Calculated properties

Calculations on Mg₅Cu₄ in No. 12 with r²SCAN yield a dNN(Cu–Cu) of 2.44 Å and a Mg–Cu nearest-neighbor distance of 2.65 Å.
Calculations on Ca₃Co₂Ga₃ in No. 12 with r²SCAN yield a dNN(Co–Co) of 2.30 Å, a Co–Ga nearest-neighbor distance of 2.40 Å, a Ca–Co nearest-neighbor distance of 2.70 Å and a Ca–Ga nearest-neighbor distance of 3.07 Å.
With r2SCAN+rVV10, we obtain for Tl(IO3)3 in R-3 an I–O nearest-neighbor distance of 1.82 Å and a Tl–O nearest-neighbor distance of 2.23 Å.
Calculations on Y₃CoGa₃Ge₂ in No. 189 with r²SCAN yield a Co–Ga nearest-neighbor distance of 2.59 Å, a Ga–Ge nearest-neighbor distance of 2.76 Å and an Y–Co nearest-neighbor distance of 2.76 Å.
With r²SCAN, we obtain for Ag₂Au₃Ge in No. 65 an Au–Ge nearest-neighbor distance of 2.72 Å and an Ag–Au nearest-neighbor distance of 2.85 Å.
Calculations on Na₂Au₂ThTe₄ in No. 12 with r2SCAN+rVV10 yield an Au–Te nearest-neighbor distance of 2.75 Å, a Th–Te nearest-neighbor distance of 3.14 Å and a Na–Te nearest-neighbor distance of 3.17 Å.
Calculations on Na₂YbWO₄(PO₄) in No. 73 with r²SCAN yield a P–O nearest-neighbor distance of 1.53 Å, a W–O nearest-neighbor distance of 1.77 Å, an Yb–O nearest-neighbor distance of 2.24 Å and a Na–O nearest-neighbor distance of 2.27 Å.
Calculations on BaAu2Sb2 in P21/m with r2SCAN+rVV10 yield an Au–Sb nearest-neighbor distance of 2.71 Å and a Ba–Au nearest-neighbor distance of 3.38 Å.
Calculations on RhPdP in No. 216 with r²SCAN yield a Pd–P nearest-neighbor distance of 2.42 Å and a Rh–P nearest-neighbor distance of 2.42 Å.
With r²SCAN, we obtain for CuSc7S5 in Cmcm a Sc–S nearest-neighbor distance of 2.54 Å and a Cu–Sc nearest-neighbor distance of 2.70 Å.
Calculations on Na₂Pb(BO₃)₂ in No. 148 with r²SCAN yield a B–O nearest-neighbor distance of 1.38 Å, a Pb–O nearest-neighbor distance of 2.17 Å and a Na–O nearest-neighbor distance of 2.29 Å.
Calculations on ScPtZn2 in Fm-3m with r²SCAN yield a Pt–Zn nearest-neighbor distance of 2.71 Å and a Sc–Zn nearest-neighbor distance of 2.71 Å.
Calculations on Li₂Sn₅ in No. 127 with r²SCAN yield a Li–Sn nearest-neighbor distance of 2.98 Å.
Calculations on half-Heusler ErNiSb in No. 216 with r²SCAN yield an Er–Ni nearest-neighbor distance of 2.71 Å and a Ni–Sb nearest-neighbor distance of 2.71 Å.
Calculations on La₇AsP₅ in No. 63 with r2SCAN+rVV10 yield a La–P nearest-neighbor distance of 2.85 Å and a La–As nearest-neighbor distance of 3.06 Å.
With r2SCAN+rVV10, we obtain for C4H14F5InN2 in Ibam a N–H nearest-neighbor distance of 1.02 Å, a H–C nearest-neighbor distance of 1.09 Å, a H–F nearest-neighbor distance of 1.63 Å and an In–F nearest-neighbor distance of 2.06 Å.
With r2SCAN+U, we obtain for Mn₂P₃O₁₀ in No. 11 a P–O nearest-neighbor distance of 1.49 Å and a Mn–O nearest-neighbor distance of 1.96 Å.
With r²SCAN, we obtain for VB in Pnma a dNN(B–B) of 1.79 Å and a V–B nearest-neighbor distance of 2.22 Å.
Calculations on Hf2ZrCo4Si4 in Immm with r²SCAN yield a Co–Si nearest-neighbor distance of 2.32 Å, a Hf–Si nearest-neighbor distance of 2.71 Å and a Zr–Si nearest-neighbor distance of 2.72 Å.
Calculations on RbPb₂NpCl₈ in No. 10 with r2SCAN+U yield a Np–Cl nearest-neighbor distance of 2.75 Å, a Pb–Cl nearest-neighbor distance of 2.83 Å and a Rb–Cl nearest-neighbor distance of 3.18 Å.
Calculations on RbNaCuF₆ in No. 46 with r²SCAN yield a Cu–F nearest-neighbor distance of 1.79 Å, a Na–F nearest-neighbor distance of 2.19 Å and a Rb–F nearest-neighbor distance of 2.71 Å.
Calculations on Rb₂CuCr₄O₁₄·2H₂O in No. 2 with r2SCAN+U yield an O–H nearest-neighbor distance of 0.98 Å, a Cr–O nearest-neighbor distance of 1.59 Å, a Cu–O nearest-neighbor distance of 1.94 Å and a Rb–O nearest-neighbor distance of 2.85 Å.
With r²SCAN, we obtain for Ni5CuB2 in Immm a Ni–B nearest-neighbor distance of 2.01 Å and a Ni–Cu nearest-neighbor distance of 2.51 Å.
Calculations on NaAgFeCl₅ in No. 15 with r2SCAN+U+rVV10 yield a Fe–Cl nearest-neighbor distance of 2.19 Å, an Ag–Cl nearest-neighbor distance of 2.42 Å and a Na–Cl nearest-neighbor distance of 2.62 Å.